DFT results

Within DFT (PBEsol), a (110) film of MnPt2Al (about 12 Å thick, with In for the outermost Al) is found to have a magnetic moment of 1.1 Bohr magnetons per atom.
Within hybrid DFT (HSE06), the (11-20) surface of PbRuTeO6 (P312) (7.9 Å film) is found to have a magnetic moment of 0.1 Bohr magnetons per atom.
The (10-10) surface plane of CrHfP (#189) (22.7 Å thick film) was studied in DFT (r2SCAN), where its magnetic moment equals 0.2 Bohr magnetons per atom.
The (100) surface plane of CrCuSrAs2 (#119) (4.0 Å thick film) was studied in DFT (PBEsol), where its magnetic moment equals 0.6 Bohr magnetons per atom.
PtNiO3 (#148) was studied in AM05 (remark: not the ground state), where its magnetic moment equals 0.4 Bohr magnetons per atom.
BeMnTe2 (#8) was studied in DFT (r2SCAN) (remark: not the ground state), where its magnetic moment equals 1.2 Bohr magnetons per atom.
Within r2SCAN+rVV10, the (100) surface of Fe2PdAl2B2 (Cmmm) (7.2 Å film) is found to have a magnetic moment of 0.5 Bohr magnetons per atom.
Within DFT (PBEsol), the (11-20) surface plane of Cu3AgNi (#160) (5.2 Å thick film) is found to have a magnetic moment of 0.1 Bohr magnetons per atom.
Within DFT (PBEsol), the (11-20) surface plane of FeTaB4 (#191) (7.7 Å thick film) is found to have a magnetic moment of 0.2 Bohr magnetons per atom.
Within rVV10, a 2D sheet of NiCO5 (#1) (thickness 1 layer) (remark: doubtful: the run may have ended in a false, metastable or unconverged electronic or spin state) is found to have a magnetic moment of 0.3 Bohr magnetons per atom.
Within hybrid DFT (HSE06), the (010) surface of V2Ti2O7 (C2/m) (8.6 Å film) is found to have a magnetic moment of 0.4 Bohr magnetons per atom.
The (100) surface plane of NiPdFe2 (#139) (9.0 Å thick film) was studied in DFT (r2SCAN), where its magnetic moment equals 1.8 Bohr magnetons per atom.
Within MS0, Sc3Ti3FeBi2 (P-62m) is found to have a magnetic moment of 0.3 Bohr magnetons per atom.
The (110) surface plane of rock-salt plutonium telluride (4.3 Å thick film) was studied in DFT (r2SCAN), where its magnetic moment equals 3.0 Bohr magnetons per atom.
The (100) surface plane of CrK2FrO4 (#121) (12.7 Å thick film) was studied in DFT (PBEsol), where its magnetic moment equals 0.1 Bohr magnetons per atom.
Within SOGGA, the (100) surface of Fe5B2 (Cmmm) (7.2 Å film) is found to have a magnetic moment of 1.6 Bohr magnetons per atom.